Computed values

1T-IrTe₂ / isotropic Eliashberg theory in r2SCAN / superconducting transition temperature from isotropic Eliashberg theory: 5.2 K
cubic ReAl₄ in No. 229 / isotropic Eliashberg theory in PBEsol / superconducting transition temperature from isotropic Eliashberg theory: 6.9 K
cubic ScIr₃B in No. 221 / isotropic Eliashberg theory in PBEsol / superconducting transition temperature from isotropic Eliashberg theory: 0.0 K
tetragonal Ta₂Be in No. 140 / isotropic Eliashberg theory in PBEsol / superconducting transition temperature from isotropic Eliashberg theory: 2.3 K
MAX-phase Ti₂GaN / isotropic Eliashberg theory in PBEsol / superconducting transition temperature from isotropic Eliashberg theory: 0.0 K
tetragonal Pd₅GaI₂ in No. 139 / isotropic Eliashberg theory in PBEsol / superconducting transition temperature from isotropic Eliashberg theory: 0.0 K
cubic Ru₂BeSi in No. 225 / isotropic Eliashberg theory in PBEsol / superconducting transition temperature from isotropic Eliashberg theory: 0.6 K
orthorhombic ThPd₅ in No. 65 / isotropic Eliashberg theory in PBEsol / superconducting transition temperature from isotropic Eliashberg theory: 0.0 K
hexagonal BaAlSi in No. 194 / isotropic Eliashberg theory in PBEsol / superconducting transition temperature from isotropic Eliashberg theory: 2.1 K
tetragonal BaCu₂P₂ in No. 139 / isotropic Eliashberg theory in PBEsol / superconducting transition temperature from isotropic Eliashberg theory: 1.1 K
tetragonal SrRu₂As₂ in No. 139 / isotropic Eliashberg theory in PBEsol / superconducting transition temperature from isotropic Eliashberg theory: 0.3 K
orthorhombic Ti₂MoB₂ in No. 65 / isotropic Eliashberg theory in PBEsol / superconducting transition temperature from isotropic Eliashberg theory: 0.8 K
cubic CuCd in No. 221 / isotropic Eliashberg theory in PBEsol / superconducting transition temperature from isotropic Eliashberg theory: 0.0 K
Au2TlBi in P-6m2 / isotropic Eliashberg theory in PBEsol / superconducting transition temperature from isotropic Eliashberg theory: 0.7 K
tetragonal YC₂ / isotropic Eliashberg theory in PBEsol / superconducting transition temperature from isotropic Eliashberg theory: 2.6 K [experimental value: superconducting temperature = 3.88 K (CaC2 type (C11a), body-centred tetragonal, polycrystal, arc-melted, magnetic susceptibility)]
tetragonal ScBeSiAs in No. 129 / isotropic Eliashberg theory in PBEsol / superconducting transition temperature from isotropic Eliashberg theory: 0.0 K
cubic CaIrSb in No. 216 / isotropic Eliashberg theory in r2SCAN / superconducting transition temperature from isotropic Eliashberg theory: 5.3 K
rhombohedral CoCuSi₄ in No. 166 / isotropic Eliashberg theory in PBEsol / superconducting transition temperature from isotropic Eliashberg theory: 0.4 K
PaPt3 in P63/mmc / isotropic Eliashberg theory in PBEsol / superconducting transition temperature from isotropic Eliashberg theory: 0.0 K
C16 Zr₂Ni / isotropic Eliashberg theory in PBEsol / superconducting transition temperature from isotropic Eliashberg theory: 5.0 K [experimental value: superconducting temperature = 1.52 K]
tetragonal CuZnSe₂ in No. 122 / isotropic Eliashberg theory in PBEsol / superconducting transition temperature from isotropic Eliashberg theory: 0.3 K
rhombohedral Zr₂CO in No. 166 / isotropic Eliashberg theory in PBEsol / superconducting transition temperature from isotropic Eliashberg theory: 1.4 K
Ti₂TlC MAX phase / isotropic Eliashberg theory in PBEsol / superconducting transition temperature from isotropic Eliashberg theory: 0.0 K
LiAuSb in F-43m / isotropic Eliashberg theory in PBEsol / superconducting transition temperature from isotropic Eliashberg theory: 0.3 K